At the DFT-r2SCAN level, M'-TaLuO₄ shows a Ta NQCC (absolute value) of 2265 MHz and a highest NQR transition frequency for Ta of 484 MHz.
At the r2SCAN+U level, Fe₂H₃P₃O₉ (No. 176) shows an average atomic basin volume of iron from Bader analysis of 7.6 Å3, an average atomic basin volume of hydrogen from Bader analysis of 11.0 Å3, an average atomic basin volume of phosphorus from Bader analysis of 3.6 Å3 and an average atomic basin volume of oxygen from Bader analysis of 16.0 Å3.
According to r2SCAN+rVV10, MgAcGeBr (No. 166) has a distance to the convex hull of 1 meV/atom, a cohesive energy of 4.04 eV/atom, a theoretical density of 5.48 g/cm^3 and a ΔEf with SOC of -1.235 eV/atom.
According to r2SCAN+U, Co2Mn3Ti(PO4)6 (P1) has a single-crystal elastic constant C11 of 231 GPa, a single-crystal elastic constant C12 of 106 GPa, a single-crystal elastic constant C13 of 97.4 GPa, a single-crystal elastic constant C22 of 244 GPa, a single-crystal elastic constant C23 of 98.0 GPa and a single-crystal elastic constant C33 of 192 GPa.
According to DFT-r2SCAN, Ba2Pd6InSi (R-3m) has a Ba 5p electron count per atom (filled states) of 6.0, an occupied Ba 5p band center relative to the Fermi level of -13.81 eV, a Pd 4d electron count per atom (filled states) of 9.5, an occupied Pd 4d band center relative to the Fermi level of -2.81 eV, an In 5s electron count per atom (filled states) of 1.3 and an occupied In 5s band center relative to the Fermi level of -6.08 eV.
According to DFT-HSE06, IrGd₂Ba₃O₉ (No. 164) has a calculated band gap of 1.68 eV.
At the DFT-r2SCAN level, the 121Sb Mössbauer spectrum of Rh₄NiCa₂Sb₃ (No. 115) shows a site-averaged isomer shift δIS (rel. to InSb) of 2.00 mm/s.
At the DFT-r2SCAN level, the 99Ru Mössbauer spectrum of Ru₃NiP₂ (No. 26) shows an average Mössbauer isomer shift (IS) referenced to ruthenium metal of -0.46 mm/s.